Calculated properties

diamond cubic elemental silicon (Fd-3m), Mg_i defect, charge +1, spin 1/2, about Td symmetry, nucleus: Si with 4 Si at 2.34 to 2.44 Å and 1 Mg at 2.50 Å, 2.5 Å from the atom with the most spin, mean of 4 alike / r²SCAN on HSE06 geometries (remark: probably depends on the cell's size; sensitive to the k-mesh; the isotropic part lacks core polarization) / Si-29 contact hyperfine constant -27.6 MHz / axial component b of the ²⁹Si hyperfine tensor (A∥ = a + 2b) 0.44 MHz
4H-SiC (P63mc), Hg on Si's site, 4H polytype, charge 0, spin 1, on the hexagonal site of Si, about Cs symmetry, nucleus: Si with 4 C at 1.84 to 1.88 Å, 1.84 Å from the atom with the most spin / DD-PBE0 on HSE06 geometries (remark: the isotropic part lacks core polarization) / Si-29 contact hyperfine constant 10.2 MHz / axial component b of the ²⁹Si hyperfine tensor (A∥ = a + 2b) 0.15 MHz
β-trisilicon tetranitride, Si_N-Ti_Si complex, charge +2, spin 3/2, on the N site with 3 Si at a mean 1.74 Å, about Cs symmetry, nucleus: Si with 4 N at 1.71 to 1.78 Å, 3.09 Å from the atom with the most spin, mean of 2 alike / hybrid DFT (HSE06) (remark: the ground state is unsure; the isotropic part lacks core polarization) / Si-29 contact hyperfine constant -5.61 MHz / axial component b of the ²⁹Si hyperfine tensor (A∥ = a + 2b) -0.39 MHz